Crystal, Case, Functional, Remark, ΔE_ads before reaction (negative if bound) [eV], ΔEr from isolated reactants to desorbed products [eV], "Reaction energy to the adsorbed products, referenced to the separated reactants, excluding desorption [eV]", ΔE_des of the gaseous product [eV]
amorphous SiO2 surface with an F coverage of 4.1 nm⁻², "ligand transfer F* + SiCl3(CH3) → Cl* + SiFCl2(CH3), which hands Cl to a top Si atom (originally bonded to 3 O and 1 F), 1.45 nm² cell", ωB97M-V//r2SCAN+rVV10, "not checked against measurements; one patch of a glass that a learned potential made; the surface is metastable, as it has a lower form", -0.53, 0.04, -0.29, 0.34